Calculated properties

Formula, Symmetry, System, Functional, Surface energy [J/m2]
Zr5C4(10-11) surface, R-3m, 8.6-Å-thick slab, DFT-r2SCAN, 3.23